First-principles data

## cubic V₆WGe in No. 200, neutral vacancy on the tungsten sublattice, 32-atom supercell, referenced to the pure elements
AM05 results
remark: doubtful: it includes the strain energy of another functional's geometry
formation enthalpy: 3.11 eV

## rhombohedral Li₄BaAs₂ in No. 166
LAK results
remark: doubtful: it includes the strain energy of another functional's geometry
E_f: -0.89 eV per atom

## B2 CoAl in No. 221, boron-on-aluminum substitution, B doping level: 6.25%
HSE06 results
remark: doubtful: the k-mesh, or the interpolation on it, may be too coarse
density of states within about 0.4 eV of the Fermi energy: 0.267 states/eV per atom

## orthorhombic Ca₂Pd₄SnGe₃ in No. 21
HSE06 results
density of states within about 0.4 eV of the Fermi energy: 0.360 states/eV per atom

## tetragonal SrMgGaGe₂(1 0 0) in No. 119, 6.5 Å slab
r2SCAN results
electron work function: 3.79 eV

## K2AlH5 in P4/mmm, neutral H vacancy (2-fold site), 32-atom cell, from the pure elements
r2SCAN+D3(BJ) results
formation enthalpy: 1.43 eV

## trigonal ordered Hf₀.₆Ti₀.₄Se₂ in No. 164
optB88-vdW results
calculated electronic gap between occupied and empty levels: 0.000 eV

## B2 RuAl, lithium-on-aluminum substitution, 1 of 16 replaced
r2SCAN results
density of states within about 0.4 eV of the Fermi energy: 0.794 states/eV per atom

## hexagonal Mo₂CSi(112̄0) in No. 187, 4.4 Å slab
HISS results
electron work function: 4.29 eV

## tetragonal Sc₃HfZn₄ in No. 123, neutral scandium antisite on the hafnium site, 32-atom host supercell
BEEF-vdW results
density of states within about 0.4 eV of the Fermi energy: 0.855 states/eV per atom

## Y5Ru4Ni in P4/mmm, (110) surface, 9.5 Å film
r2SCAN+rVV10 results
remark: doubtful
density of states within about 0.2 eV of the Fermi energy: 0.880 states/eV per atom

## Au4In3Sb3 in P3m1, (11-20) surface, 4.6 Å film
r2SCAN results
remark: doubtful: it includes the strain energy of another functional's geometry
surface energy σ: 0.47 J/m^2

## hexagonal CuAuO₂ in No. 194
r2SCAN results
cell parameter a: 2.985 Å
c-axis lattice parameter: 12.14 Å

## C40 VSi₂ in No. 180
PBEsol results
density of states within about 0.4 eV of the Fermi energy: 0.475 states/eV per atom

## tetragonal In₂PbF₄ in No. 139, isolated sheet, 1 monolayer
r2SCAN results
remark: doubtful: it includes the strain energy of another functional's geometry
E_f: -2.11 eV per atom

## tetragonal In₂BP₃ in No. 119
r2SCAN+D3(BJ) results
remark: doubtful
electron band mass: 0.26 mₑ

## orthorhombic Li₃As in No. 71
evGW@r2SCAN results
calculated bandgap energy: 2.08 eV

## trigonal TaPt₂SSe₅ in No. 156, arsenic-on-sulfur substitution, 1 of 4 replaced
r2SCAN+D3(BJ) results
density of states within about 0.4 eV of the Fermi energy: 0.262 states/eV per atom

## tetragonal Pt₂CuAl(1 0 0) in No. 139, 9.9 Å slab
HSE06 results
density of states within about 0.2 eV of the Fermi energy: 0.230 states/eV per atom

## monoclinic RbCuTe₃(0 0 1) in No. 15, 15.4 Å slab
vdW-DF3-opt2 results
remark: doubtful: it includes the strain energy of another functional's geometry
surface energy σ: 0.35 J/m^2

## tetragonal ordered CdS₀.₇₅Se₀.₂₅ in No. 115
r2SCAN results
cell parameter a: 4.204 Å
c-axis lattice parameter: 11.86 Å

## cubic NbGaF₆(0 0 1) in No. 225, 4.5 Å slab
PBEsol results
ionization energy: 8.24 eV

## triclinic TlCr₃Se₅ in No. 2, nickel-on-chromium substitution (site 3 of 4), 1 of 12 replaced
HSE12s results
density of states within about 0.4 eV of the Fermi energy: 0.142 states/eV per atom
DOS spin polarization near EF: 70.00 %
M_tot per cell: 34 μB
maximum spin magnetic moment on a single atom: 3.243 μB

## tetragonal Pt₄AuCu in No. 123
PBEsol results
minimum optical phonon frequency ω_min at the Γ point (imaginary modes negative): 49.57 cm^-1

## tetragonal Rb₂MoBr₅I in No. 107, neutral iodine antisite on the bromine site (5-fold site), 36-atom host supercell
PBEsol results
density of states within about 0.4 eV of the Fermi energy: 0.393 states/eV per atom
DOS spin polarization near EF: 98.01 %
M_tot per cell: 8 μB
maximum spin magnetic moment on a single atom: 1.575 μB

## triclinic NaAuPbTe₂ in No. 2, neutral vacancy on the tellurium sublattice, 30-atom supercell, referenced to the pure elements
r2SCAN results
formation enthalpy: 1.84 eV

## orthorhombic ordered In₀.₄Ga₀.₆Sb in No. 22
PBEsol results
density of states within about 0.4 eV of the Fermi energy: 0.408 states/eV per atom

## monoclinic HfVS₂Te₂ in No. 10, antimony-on-tellurium substitution, 1 of 8 replaced
r2SCAN results
density of states within about 0.4 eV of the Fermi energy: 0.460 states/eV per atom
DOS spin polarization near EF: 52.72 %
M_tot per cell: 5.475 μB
maximum spin magnetic moment on a single atom: 1.537 μB

## monoclinic ordered LiTe₀.₅S₁.₅(0 1 0) in No. 14, 17.0 Å slab
PBEsol results
surface energy σ: 0.46 J/m^2

## orthorhombic Zr₂IrPtSi₂(1 0 0) in No. 31, 3.9 Å slab
optB88-vdW results
remark: doubtful: it includes the strain energy of another functional's geometry
surface energy σ: 2.29 J/m^2

## tetragonal Nb₂Pt₉Al in No. 123, neutral vacancy on the platinum sublattice (site 3 of 4), 24-atom supercell, referenced to the pure elements
PET-OMAD-S (machine-learned potential) results
formation enthalpy: 2.03 eV

## MgY2Se3 in I4/mmm, (001) surface, 8.6 Å film
mBEEF results
remark: doubtful: it includes the strain energy of another functional's geometry
surface energy σ: 0.79 J/m^2